DFT results

At the rigid-ion Morse (force field) level, Ca₂ZrTiO₆ (#12) shows a Debye temperature from elastic constants of 665.0 K.
According to PBE, In₃PAsSb (#44) has a Debye temperature from elastic constants of 228.6 K.
According to LDA, ordered Sc₀.₂₅Al₀.₇₅N (#221) has a Debye temperature from elastic constants of 1103 K.
At the PET-MAD-S 1.6 (machine-learned potential) level, ordered Sc₀.₇₅In₀.₂₅N (#221) shows a Debye temperature from elastic constants of 746.1 K.
According to PET-OMat-S (machine-learned potential), Ag₆LiInS₄ (#23) (remark: doubtful: it relaxed to a cell whose proportions differ from the given one's by over 8%) has a Debye temperature from elastic constants of 95.87 K.
According to AM05, CsRbCd2Br6 (Fm-3m) has a Debye temperature from elastic constants of 167.0 K.
At the MACE-MPA-0 (machine-learned potential) level, B₁₂GeC₂ (#8) shows a Debye temperature from elastic constants of 1062 K.
According to SevenNet-0 (machine-learned potential), MgSnSiO₅ (#38) has a Debye temperature from elastic constants of 560.3 K.
At the MACE-MPA-0 (machine-learned potential) level, ordered Si₁.₅Ge₀.₅C (#44) shows a Debye temperature from elastic constants of 600.8 K.
At the PET-OMat-S (machine-learned potential) level, Fe₂W₂Ni (#65) shows a Debye temperature from elastic constants of 359.0 K.
According to PET-MAD-S 1.6 (machine-learned potential), Rb₂CdI₃Cl (#71) has a Debye temperature from elastic constants of 121.5 K.
At the PET-OMAD-S (machine-learned potential) level, WSnTeSe₃ (#12) shows a Debye temperature from elastic constants of 162.3 K.